Calculated properties

Formula & Symmetry & System & Theory & Remark & Voronoi spin population of the atom [electrons] \\
\hline
4H-silicon carbide & P6$_3$mc & P$_{C}$–Sc$_{Si}$ complex, 4H polytype, charge +1, spin 1/2, on the quasi-cubic site of C and the quasi-cubic site of Si, about Cs symmetry, nucleus: Si with 4 C at 1.87 to 1.89 Å, 4.48 Å from the atom with the most spin, mean of 2 alike & PBEsol on HSE06 geometries & - & 0.009 \\
m-hafnium oxide & - & C$_{O}$–Si$_{Hf}$ complex, charge -1, spin 1/2, on the O site with 4 Hf at a mean 2.20 Å, about C1 symmetry, nucleus: Hf with 6 O at 2.02 to 2.31 Å and 1 C at 2.33 Å, 2.33 Å from the atom with the most spin & DD-PBE0 on HSE06 geometries & this charge is never the stable one & 0.018 \\